DFT results

- Li2TaO3 (space group Pc): DFT-r2SCAN magnetic moment 0.00 μB per atom